| crystal | space group | system | theory | remark | result |
|---|---|---|---|---|---|
| YScN2 | C2/m | neutral Y_{Sc} (site 2 of 2), 32-atom cell | DD-PBE0 | - | theoretical widest gap near the Fermi level 0.704 eV; theoretical gap between filled and empty levels 0.704 eV |
| AuCu5Sn6 | P-31m | (11-20) surface, 3.6 Å film | PBEsol | - | surface energy 0.77 J/m2 |
| Rh2CuSi | Fm-3m | Ni_{Cu}, 1 in 8 | r2SCAN | - | density of states within about 0.4 eV of the Fermi level 0.447 states/eV per atom; spin polarisation near the Fermi level -18.48 %; net spin moment of the cell 1.908 μB; largest spin moment on one atom 0.952 μB |
| HfPt8 | I4/mmm | - | PET-MAD-S 1.6 (machine-learned potential) | - | bulk modulus 217 GPa |
| Mg5Pt3 | I4/mcm | - | r2SCAN+SOC | doubtful: it includes the strain energy of another functional's geometry | formation energy -0.70 eV/atom |
| MgPbSe2 | P-1 | neutral V_{Se} (next to 2 Mg and 4 Pb), 32-atom cell, from the pure elements | PBEsol | - | formation energy 2.43 eV |
| CaPt2 | P63/mmc | neutral V_{Pt} (site 1 of 2), 36-atom cell, Pt-rich | HSE06 | doubtful: it includes the strain energy of another functional's geometry | formation energy 1.47 eV |
| Pd12Zn3Bi | P4/mmm | neutral V_{Zn} (site 1 of 2), 32-atom cell | r2SCAN+SOC | - | density of states within about 0.4 eV of the Fermi level 0.747 states/eV per atom |
| Cu2ZnSnS4 | I-42m | Cr_{Zn}, 1 in 5 | PBEsol | - | net spin moment of the cell 3.926 μB; largest spin moment on one atom 3.098 μB |
| LiOsF6 | R-3 | - | PBEsol | - | volume 13.5 Å³/atom |
| TiVC(11-20) surface | R3m | 6.0 Å film | PET-OMAD-S (machine-learned potential) | - | surface energy 3.24 J/m2 |
| Zr4PtGa3 | Pmm2 | neutral V_{Ga} (site 2 of 3), 32-atom cell | HSE06 | - | density of states within about 0.4 eV of the Fermi level 0.561 states/eV per atom |
| Sr6Pt2Pd(10-10) surface | P-31m | 12.7 Å film | PBEsol | doubtful | density of states within about 0.2 eV of the Fermi level 0.460 states/eV per atom |
| beta-InSe | P63/mmc | Au substituting for In, 1 in 16 | rVV10 | doubtful | substitution energy 1.65 eV |
| HgZn5Se3Te3 | Cm | Cl_{Te} (site 2 of 3), 1 in 9 | r2SCAN | - | lattice constant a 15.65 Å; lattice constant b 4.206 Å; lattice constant c 10.09 Å; mean distance from the doped site to its 4 nearest neighbours 2.743 Å; change in volume per atom 0.371 % |
| Rh3Ni4 | I4/mmm | - | PBEsol | - | elastic constant C13 197.4 GPa; elastic constant C33 291.3 GPa; elastic constant C44 166.2 GPa; largest spin moment on one atom 0.684 μB; Poisson's ratio (Hill average) 0.292; longitudinal speed of sound in a polycrystal 6.063 km/s |
| ZrNb2N | P4/nmm | (100) surface, 6.6 Å film | PBEsol | - | surface energy 2.62 J/m2 |
| TiMoSi2C4 | P3m1 | neutral C_{Si} (site 2 of 2), 32-atom cell, from the pure elements | r2SCAN+D3(BJ)-ATM | - | formation energy 4.49 eV |
| Hf2AlB6 | P6/mmm | - | HSE06 | doubtful: it includes the strain energy of another functional's geometry | formation energy -0.67 eV/atom |
| CaNb2Ru3 | P4/mmm | Zr_{Nb}, 1 in 8 | OFR2 | doubtful: it includes the strain energy of another functional's geometry | substitution energy -0.67 eV |
| Sc4SnC2Se(11-20) surface | P-6m2 | 8.5 Å film | HSE06 | doubtful: it includes the strain energy of another functional's geometry | surface energy 1.53 J/m2 |
| Sc2GeSb2Te7 | P-3m1 | neutral O interstitial, 36-atom cell, from the pure elements | HSE06 | doubtful: it includes the strain energy of another functional's geometry | formation energy -2.66 eV |
| TaNb2WCo8 | P3m1 | neutral V_{Nb} (next to 12 Co, 1 Nb and 3 Ta), 36-atom cell | AM05 | - | density of states within about 0.4 eV of the Fermi level 1.471 states/eV per atom; spin polarisation near the Fermi level -10.71 %; net spin moment of the cell 14.52 μB; largest spin moment on one atom 0.860 μB |
| KGeTaS5 | P-1 | Hf_{Ta}, 1 in 6 | r2SCAN | - | substitution energy -0.47 eV |